Calculated properties

According to r2SCAN+rVV10 with HSE06 band edges, MnO2 (100) on RbF (100) has an Ev(MnO2) - Ev(RbF) of -0.48 eV and an Ec(MnO2) - Ec(RbF) of -6.45 eV.
According to r2SCAN+rVV10 with HSE06 band edges, Ca2Ge (011) on cubic LaAlO3 (110) has an Ev(Ca2Ge) - Ev(LaAlO3) of 4.60 eV and an Ec(Ca2Ge) - Ec(LaAlO3) of 0.42 eV.
At the r²SCAN level, largely disordered Tl in contact with Al2O3, with 7 interfacial O atoms per nm² (remark: a learned potential made the glass) shows a separated-electrode WF of 4.044 eV.
At the r2SCAN+rVV10 level, the Bi2O3 (−101)–Rh (111) interface shows an equilibrium interfacial distance d0 of 2.15 Å.